Calculated properties

crystal  symmetry  case  theory  result
zinc blende SiC  -  ε_biax = -1.5% in the (111) plane  EDIP (force field)  elastic strain energy 7.595 meV atom⁻¹; ⟨σ∥⟩ (tension positive) -7.967 GPa
trigonal HfSi5C6  #156  -  GGA-PBEsol  CBM effective mass 0.45 mₑ